DFT results

Compound, Space group, Case, Functional, Remark, Carbon-13 contact hyperfine coupling [MHz], ¹³C anisotropic hyperfine parameter b (A∥ = a + 2b) [MHz], Local spin population from Voronoi analysis [electrons]
4H-carborundum, P6₃mc, "defect pair of Al replacing Si and H in an interstitial position, 4H polytype, charge -1, spin 1/2, on the quasi-cubic site of Si, about Cs symmetry, nucleus: C with 4 Si at 1.88 to 1.91 Å, 2.3 Å from the atom with the most spin", PBEsol on HSE06 geometries, this charge is never the stable one, 16.0, 3.39, 0.033